First-principles data

When Zr3Ge2C2 (No. 164) is calculated with r²SCAN, the volume is 16.3 Å³/atom. We ran r²SCAN+rVV10 on ilmenite TiSnO3 and found that its volume is 15.2 Å³/atom.